{"compound": "La3Ga5ZrO14", "space_group": "P321", "method": "r²SCAN+rVV10", "bulk modulus [GPa]": 139}
{"compound": "Cu6Mn9O20", "space_group": "No. 8", "method": "r²SCAN+U", "net moment [μB/atom]": 0.83}
{"compound": "Rb24Pb7RuF48", "space_group": "No. 2", "method": "r2SCAN", "bulk modulus [GPa]": 24}
{"compound": "YB2C2", "space_group": "No. 127", "system": "(001)-oriented surface", "method": "r²SCAN+rVV10", "surface energy [J/m2]": 2.00}
{"compound": "Mn3Co4Al", "space_group": "No. 139", "system": "(213)-oriented surface", "method": "r2SCAN", "surface energy [J/m2]": 2.49}
{"compound": "vysotskite (PdS)", "space_group": "No. 84", "system": "Au interstitial", "method": "a hydrogen-like model (on r²SCAN's band mass)", "remark": "a hydrogen-like estimate", "defect's donor level, below the conduction-band bottom [eV]": 0.02}
{"compound": "RbFeF4", "space_group": "No. 123", "method": "r²SCAN+U", "shear modulus [GPa]": 17, "Young's modulus [GPa]": 45}
{"compound": "Ba3MnNb2O9", "space_group": "P-3m1", "method": "r2SCAN", "energy of formation [eV/atom]": -3.07}
{"compound": "monazite-type BiPO4", "space_group": "P21/c", "system": "(011) surface", "method": "r²SCAN+rVV10", "remark": "about 0.4 eV more on a face of like energy", "semilocal electron affinity [eV]": 3.47, "semilocal ionisation energy [eV]": 7.90}
{"compound": "CdAlSbSe", "space_group": "No. 160", "method": "DD-RSH-CAM with spin-orbit coupling", "theoretical band gap [eV]": 1.31}
{"compound": "ordered ZnSiSb1.9375P0.0625", "space_group": "No. 5", "method": "HSEsol", "net moment [μB/atom]": 0.00}
{"compound": "Ba7CrTi20O36", "space_group": "No. 1", "method": "r²SCAN+U", "shear modulus [GPa]": 86, "Young's modulus [GPa]": 214}